{"formula": "Si(110), with one H on each top Si atom versus amorphous HfO2 with 6.7 OH per nm²", "case": "initial uptake of MoO2Cl2 with no inhibitor, precursor at 10 Pa", "xc": "transition-state theory on HSE06-D3(BJ)//r²SCAN+rVV10 (no better than guessing on published processes)", "remark": "r2SCAN+rVV10 missed its lab check on sticking probabilities; first steps on ideal surfaces, not a film's selectivity; one patch of a glass that a learned potential made; this approach missed its lab check on selectivity; uptake on H-terminated Si(110) is rough", "log10 of the uptake rate on H-terminated Si(110) over that on HfO2 (250 °C)": -7.5, "log10 of the uptake rate on H-terminated Si(110) over that on HfO2 (400 °C)": -6.8, "log10 of the uptake rate on H-terminated Si(110) over that on HfO2 (550 °C)": -6.3}